amorphous phase of InGaZnO4, reaction In-O + HF → In-F + H-O of one molecule with one In-O bond, attack at In in 6-fold O coordination, breaking a typical 2.26 Å bond to O, which has 2 Zn and 2 In nearest neighbors and bond angles of 90°, 99° and 132° with that bond by rev-vdW-DF2 on r²SCAN+rVV10 geometries (remark: the same calculation in r2SCAN+rVV10 missed its lab check on reaction energies; a learned potential made the glass; other bonds change too; the search is unsure in glasses with a metal; the molecule falls apart with no barrier) => reaction energy (from the free gas and the empty glass, negative if favourable) 0.56 eV
otherwise H-terminated Si(001)-(2×1), reaction C3H7* → H* + C3H6(g) (β-hydride elimination; the group's β H atom goes to the Si atom that bore the alkyl) at the two atoms of one dimer (Si-C3H7 and Si-H), in-plane supercell area of 2.36 nm² by RPBE//r²SCAN+rVV10 (remark: not checked against measurements) => reaction energy (to the separated products) 0.87 eV, reaction energy (to the adsorbed products, before desorption) 0.97 eV, desorption energy of the gaseous product -0.10 eV
surface reaction Al(Me-amd)(CH3)* ⟶ Al(CH3)* + Me-amd* on an Al-terminated NiAl(100) slab, Me-amd: N,N'-dimethylacetamidinate by optB88-vdW//rev-vdW-DF2 (remark: this method puts whole depositions too far uphill) => reaction energy (each species adsorbed separately) -0.20 eV
amorphous phase of MgSiO3, reaction Si-O + HCl → Si-Cl + H-O of one molecule with one Si-O bond, 3-bond average, typical sites by r²SCAN+rVV10 (remark: this method missed its lab check on reaction energies; a learned potential made the glass; the search is unsure in glasses with a metal; many such bonds gave no path) => reaction energy (from the free gas and the empty glass, negative if favourable) 1.13 eV
the reaction Hf(CH3O)(MeCp)2(CH2)* → Hf(CH3O)(MeCp)2* + CH2* on Si-terminated HfSi(210) (axes b < c < a) by optB88-vdW//rev-vdW-DF2 (remark: this method puts whole depositions too far uphill) => reaction energy (each species adsorbed separately) -0.07 eV
otherwise clean GaAs(110), reaction C2H5* + H* → C2H6(g) (recombinative desorption) at two bonded surface atoms (Ga-C2H5 and As-H), 1.35 nm² cell by HSE06-D3(BJ)//r²SCAN+rVV10 (remark: not checked against measurements) => reaction energy (to the separated products) -0.06 eV, reaction energy (to the adsorbed products, before desorption) -0.38 eV, desorption energy of the gaseous product 0.32 eV
α-cristobalite SiO2(101) with a single-silanol surface concentration of 4.9 × 10¹⁴ cm⁻², reaction O-Hf(OiPr)3* → O-Hf(OH)(OiPr)2* + MeCH=CH2 (alkene elimination; following O-H* + Hf(OiPr)4 → O-Hf(OiPr)3* + iPrOH; the grafted Hf is bonded to one O and one OH of the surface), in-plane supercell area of 1.63 nm² by HSE06-D3(BJ)//r²SCAN+rVV10 (remark: not checked against measurements) => reaction energy (to the separated products) 1.08 eV, reaction energy (to the separated products, at the best site found) 0.92 eV, reaction energy (to the adsorbed products, before desorption) 0.52 eV, desorption energy of the gaseous product 0.56 eV
CH(ads) → C(ads) + H(ads) on Ti5Si3(0001) with Si/Ti termination by RPBE//rev-vdW-DF2 (remark: not checked against measurements; the program warned about an electronic state; an adsorbed atom has sunk below the surface) => reaction energy (each species adsorbed separately) -2.71 eV
bromine loss from adsorbed SiHBr3 (SiHBr3* → SiHBr2* + Br*) on the Mo/Si-terminated (110) slab of tetragonal MoSi2 by optB88-vdW//rev-vdW-DF2 (remark: not checked against measurements) => reaction energy (each species adsorbed separately) -0.38 eV
the reaction Al(CH3)3* + MoF5* → Al(CH3)3F* + MoF4* on Mo(110) by optB88-vdW//rev-vdW-DF2 (remark: this method puts whole depositions too far uphill) => reaction energy (each species adsorbed separately) -0.54 eV
otherwise clean AlSb(110), reaction H* + H* → H2(g) (recombinative desorption) at two bonded surface atoms (Al-H and Sb-H), 1.61 nm² cell by r²SCAN+rVV10 (remark: not checked against measurements) => reaction energy (to the separated products) 0.09 eV, reaction energy (to the adsorbed products, before desorption) 0.01 eV, desorption energy of the gaseous product 0.08 eV
Si2H6* → SiH3SiH2* + H* on the Ni-terminated (100) surface of δ-Ni2Si (b < a < c setting) with 5.7 CO/nm² preadsorbed, in-plane cell area 1.05 nm² by optB88-vdW//rev-vdW-DF2 (remark: not checked against measurements; an adsorbate has partly split; it may split as it lands; the layer rearranges into a higher form than its reference, and a lower one may exist) => reaction energy (each species adsorbed separately) -0.23 eV
surface reaction SiHF2_ads → SiF2_ads + H_ads on single-crystal Ir(100) by rev-vdW-DF2 (remark: not checked against measurements) => reaction energy (each species adsorbed separately) -1.27 eV
the reaction CH3N(CH3)CH2CH2NCH2* → CH3N(CH3)CH2CH2NCH* + H* on Al-terminated Ni2Al3(10-11) by r²SCAN+rVV10//rev-vdW-DF2 (remark: not checked against measurements) => reaction energy (each species adsorbed separately) -0.33 eV
SiH3Cl* dissociation into SiH2Cl* and H* on Si-terminated Mo3Si(110) with 8.9 preadsorbed Cl atoms per nm², in-plane cell area 1.35 nm² by rev-vdW-DF2 (remark: not checked against measurements) => reaction energy (each species adsorbed separately) 0.68 eV
the reaction CH3CH2CH2* → CH3CH2CH* + H* on Si-terminated ZrSi2(021) (axes c < a < b) by optB88-vdW//rev-vdW-DF2 (remark: not checked against measurements) => reaction energy (each species adsorbed separately) 0.32 eV
surface reaction Al(CH3)3* + ZrBr4* → Al(CH3)3Br* + ZrBr3* on an Al-terminated (110) slab of D0_23 ZrAl3 by optB88-vdW//rev-vdW-DF2 (remark: this method puts whole depositions too far uphill) => reaction energy (each species adsorbed separately) 0.91 eV
P-doped amorphous SiO2 (PSG) with eight Si atoms for every P atom (simulation cell Si32P4O74), reaction P=O + HCl → P(Cl)-OH of one molecule with one P=O bond, single site picked for low TS energy, d(P=O) = 1.45 Å, attacked P coordination 4 O, double-bond O coordination 1 P by rev-vdW-DF2 on r²SCAN+rVV10 geometries (remark: the same calculation in r2SCAN+rVV10 missed its lab check on reaction energies; the glass is a bond-switching model) => reaction energy (from the free gas and the empty glass, negative if favourable) 0.61 eV
the reaction SiCH3* → CH3* + Si* on Si-terminated Mo5Si3(110) by r²SCAN+rVV10//rev-vdW-DF2 (remark: not checked against measurements) => reaction energy (each species adsorbed separately) 0.59 eV
scission of surface-bound SiH(CH3)3 into surface-bound SiH(CH3)2 and CH3 on Pt(111) by rev-vdW-DF2 (remark: not checked against measurements) => reaction energy (each species adsorbed separately) -1.01 eV
α-Al2O3 (1-102) surface without adsorbates, etch step *OH + *OH → *O + H2O(g) (H2O forming from OH and a neighbouring OH; once the site has reacted with 2 HBr), simulation cell of 1.22 nm² by HSE06-D3(BJ)//r²SCAN+rVV10 (remark: not checked against measurements; the initial surface may have a lower form) => reaction energy (to the separated products) 2.84 eV, reaction energy (to the adsorbed products, before desorption) 1.42 eV
surface reaction RhCl2_ads → RhCl_ads + Cl_ads on single-crystal Rh(100) by rev-vdW-DF2 (remark: this method puts whole depositions too far uphill) => reaction energy (each species adsorbed separately) -0.19 eV
β-Si3N4(0001) terminated with 6.0 NH2 and 6.0 NH groups per nm², reaction N-SiHCl2* + H → N-SiCl2* + H2 (hydrogen abstraction by a radical; following N-H* + SiHCl3 → N-SiHCl2* + HCl; the grafted Si is bonded to one NH of the surface), in-plane supercell area of 1.50 nm² by HSE06-D3(BJ)//r²SCAN+rVV10 with a ωB97M-V cluster correction (remark: not checked against measurements) => reaction energy (from the separated reactants to the separated products) -0.51 eV, reaction energy (from the separated reactants to the adsorbed products, before desorption) -0.56 eV, desorption energy of the gaseous product 0.05 eV
amorphous phase of WO3, reaction W-O + HF → W-F + H-O of one molecule with one W-O bond, 3-bond average, typical sites by rev-vdW-DF2 on r²SCAN+rVV10 geometries (remark: the same calculation in r2SCAN+rVV10 missed its lab check on reaction energies; a learned potential made the glass; its cells are open ones, with large voids; the search is unsure in glasses with a metal; at some sites the attacked bond doesn't fully break) => reaction energy (from the free gas and the empty glass, negative if favourable) 0.01 eV
reaction (EtCp)* → cyclo[C(CH2CH2)CHCHCHCH]* + H* on Al/Ru-terminated RuAl(110) by r²SCAN+rVV10//rev-vdW-DF2 (remark: not checked against measurements; the slab's lower magnetic state isn't used) => reaction energy (each species adsorbed separately) -0.39 eV
(100) LiF, ligand transfer F* + SiI(CH3)3 → I* + SiF(CH3)3, which hands I to a top Li atom (originally bonded to 5 F), surface area of 1.18 nm² per cell by r²SCAN+rVV10 (remark: not checked against measurements; the product has a lower form) => reaction energy (from the separated reactants to the separated products) 1.23 eV, desorption energy of the gaseous product 1.15 eV
hydroxylated ZrO2(-111) (monoclinic) with 2.3 terminal OH, 2.3 bridging OH and 2.3 H2O per square nanometre, reaction O-H* + ZnEt2 → O-ZnEt* + C2H6 (first ligand exchange), A = 1.33 nm² per surface cell by r²SCAN+rVV10 (remark: not checked against measurements; other bonds change too) => reaction energy (from the separated reactants to the separated products) -1.42 eV, reaction energy (from the separated reactants to the adsorbed products, before desorption) -1.73 eV, desorption energy of the gaseous product 0.31 eV
β-Mo2N(001) surface reaction Mo(NH2)Br4(ad) + H(ad) → Mo(NH2)Br3(ad) + HBr(ad) (Mo/N termination) by rev-vdW-DF2 (remark: this method puts whole depositions too far uphill) => reaction energy (each species adsorbed separately) 1.30 eV
the reaction Ta((CH3)3CN)(N(CH3)2)2(NH2)* → Ta((CH3)3CN)(N(CH3)2)2(NH)* + H* on N-terminated ε-TaN(10-11) by rev-vdW-DF2 (remark: this method puts whole depositions too far uphill) => reaction energy (each species adsorbed separately) -0.62 eV
the reaction Hf(CH3O)(MeCp)2(CH3)(NH3)* → Hf(CH3O)(MeCp)2(NH3)* + CH3* on Hf/N-terminated HfN(100) by rev-vdW-DF2 (remark: this method puts whole depositions too far uphill) => reaction energy (each species adsorbed separately) 0.29 eV
surface reaction Si3H8* + I* ⟶ SiH3SiH2SiH2* + HI* over Si-terminated NbSi2(10-12) with 5.2 nm⁻² of preadsorbed I, in-plane cell area 1.53 nm² by rev-vdW-DF2 (remark: not checked against measurements; an adsorbed state may be short-lived; the layer rearranges into a higher form than its reference, and a lower one may exist) => reaction energy (each species adsorbed separately) 0.50 eV
fivefold-coordinated site on GaF3(01-12), ligand transfer F* + AlCl3 → Cl* + AlFCl2, which hands Cl to a top Ga atom (originally bonded to 5 F), surface area of 2.01 nm² per cell by r²SCAN+rVV10 (remark: not checked against measurements; the ligand ends on another atom) => reaction energy (from the separated reactants to the separated products) -0.44 eV